Computed values

Within spin-polarised G0W0@HSE06 (with PBE+U's spin-orbit coupling added), CrVO4-III is found to have a CBM spin splitting (G0W0+SOC, HSE06 starting point) of 0.00 eV, a QP band gap Eg (G0W0/HSE06, with SOC) of 4.17 eV and an offset of the lowest unoccupied d level above the conduction band edge from HSE06-based G₀W₀ including spin-orbit coupling of 0.00 eV.

Within r2SCAN+rVV10, chalcopyrite LiGaTe2 (I-42d) is found to have a theoretical min. direct gap of 2.22 eV. As measured, LiGaTe2 (I-42d) has a band gap of 2.31 eV (chalcopyrite).

CsCa3I6 (P-1) was studied in r2SCAN+rVV10, where its magnetic moment equals 0.00 μB/atom.

Within DFT (r2SCAN), TiGe2O6 (Pnnm) is found to have a magnetic moment of 0.00 μB/atom.

Within DFT (PBE), Mn2AlB2 MAB phase is found to have a formation enthalpy of -0.46 eV atom⁻¹.

Within HSE06+D3, WIBr2 (Amm2) is found to have a magnetic moment of 0.00 μB/atom.

Within DFT (r2SCAN), UO3 (Cmmm) is found to have a mass density of 6.10 g cm⁻³, an E_hull (compound itself excluded from the hull) of 57 meV per atom and an E_coh per atom of 6.66 eV atom⁻¹. Experimentally, UO3 (phase not stated) has a density of 7.29 g/cm³ (288 to 298 K).

Na2PtHgBi2 (I-42d) was studied in DFT (r2SCAN), where its volume per atom equals 26.4 Å3/atom.

YNi8BeSi4 (I4/mcm) was studied in DFT (r2SCAN), where its mass density equals 6.87 g cm⁻³, its E_hull (compound itself excluded from the hull) equals 10 meV per atom, its E_coh per atom equals 5.19 eV atom⁻¹ and its total density of states (TDOS) at EF equals 0.62 per eV per atom.

Sr2HfTiO6 (I4/m) was studied in DFT (r2SCAN), where its mass density equals 6.47 g cm⁻³, its E_hull (compound itself excluded from the hull) equals 13 meV per atom and its E_coh per atom equals 6.71 eV atom⁻¹.

BaCrO4 (I41/a) (no spin) was studied in r2SCAN+U, where its mass density equals 4.48 g cm⁻³. In the lab, BaCrO4 (Pnma) shows a density of 4.49 g/cm³ (powder, pigment).

Within DFT (r2SCAN), YOs2P2 (I4/mmm) is found to have a formation enthalpy of -0.85 eV atom⁻¹.

Fe3P (I-4) (transition: Curie) was studied in PBE force theorem, where its Curie-Weiss temperature ΘCW from force-theorem exchange parameters equals 1299 K, its spin-wave bandwidth (magnetic force theorem) equals 526 meV and its spin-wave stiffness constant (magnetic force theorem) equals 270 meV Å². Experimentally, Fe3P (I-4) has a Curie-Weiss temperature of 781 K.

Within DFT (r2SCAN), Mn3Rh3Ir2 (Cmmm) is found to have a mass density of 13.02 g cm⁻³, an E_hull (compound itself excluded from the hull) of 40 meV per atom, an E_coh per atom of 5.34 eV atom⁻¹ and a total density of states (TDOS) at EF of 1.05 per eV per atom.

Within G0W0@r2SCAN, before the exciton, Li4ZrTiO6 (C2/m) is found to have a theoretical G0W0 band gap without excitonic effects of 4.95 eV.

Within r2SCAN+rVV10, Ni3O4(OH)2 (P-1) is found to have a formation enthalpy of -1.03 eV atom⁻¹.